gaseous SnFI3⁺ (doublet, cation of: fluorotriiodotin) was studied in ωB97X-D3(BJ), where its Sn–F distance equals 1.881 angstrom, its minimum Sn–I distance between central atom and ligand equals 2.549 angstrom, its max. central atom-ligand distance d(Sn-I) equals 2.660 angstrom, its smallest F–Sn–I bond angle equals 108 deg, its max. bond angle F-Sn-I equals 115 deg and its θ_min(I–Sn–I) equals 75 deg.